Calculated properties

At the r2SCAN+rVV10 level, B3Be2Cu3Te8 [Pc, monoclinic] shows a net moment of 0.00 μB/atom. At the r2SCAN+rVV10 level, IrPSb [Pbca, orthorhombic] shows a net moment of 0.00 μB/atom. At the DFT-r2SCAN level, Cu2I5Pt [I4/m, tetragonal] shows a net moment of 0.00 μB/atom. According to DFT-r2SCAN, Mn3Fe2GaGe2 [Cmcm] has a net moment of 1.83 μB/atom. According to DFT-r2SCAN, Ag7O24V8 [P2, monoclinic] (remark: the magnetic order is undecided) has a net moment of 0.03 μB/atom. According to DFT-r2SCAN, Ni4RhTaTe2 [I4/mmm, tetragonal] has a net moment of 0.00 μB/atom. According to DFT-r2SCAN, Cu3KNa4Pt7 [C2/m, monoclinic] has a net moment of 0.00 μB/atom. At the DFT-HSE06 level, BaO8RuS2 [C2/m, monoclinic] shows a net moment of 0.00 μB/atom. According to DFT-r2SCAN, CuAl2VN4 [Pmn21] has a net moment of 0.00 μB/atom. At the DFT-r2SCAN level, Co16Lu15Ni17 [F-43m, cubic] shows a net moment of 0.47 μB/atom. According to r2SCAN+U, AlFeLi2O4 [Pc, monoclinic] has a net moment of 0.00 μB/atom. At the DFT-PBEsol level, N2Sn2Ti3 [R-3m, rhombohedral] shows a net moment of 0.00 μB/atom. At the DFT-PBEsol level, CuRb2Se2Te2V [C2/c, monoclinic] shows a net moment of 0.00 μB/atom. At the r2SCAN+rVV10 level, Bi2O2S [I4/mmm, tetragonal] shows a net moment of 0.00 μB/atom. At the DFT-HSE06 level, Al6Ba4O13 [I-43m, cubic] shows a net moment of 0.00 μB/atom. At the DFT-r2SCAN level, Zr4TiCN4 [I4/m] shows a net moment of 0.00 μB/atom. According to DFT-HSE06, Mg3Zn3Te3Se2S [P3m1] has a net moment of 0.00 μB/atom. According to r2SCAN+rVV10, AsSc3Se3 [Pm-3m, cubic] has a net moment of 0.00 μB/atom. According to DFT-r2SCAN, FeMnSi2 [P21, monoclinic] has a net moment of 0.79 μB/atom. According to r2SCAN+rVV10, Y5ZnSb3 [P63/mcm] has a net moment of 0.26 μB/atom. According to r2SCAN+rVV10, AgKLiS2SbSe2 [C2, monoclinic] has a net moment of 0.00 μB/atom. At the DFT-r2SCAN level, CN4Ta5 [P-6m2, hexagonal] shows a net moment of 0.00 μB/atom. According to DFT-HSE06, As3GaO6 [P31c, trigonal] has a net moment of 0.00 μB/atom. At the DFT-r2SCAN level, ScSb5O14 [P21] shows a net moment of 0.00 μB/atom.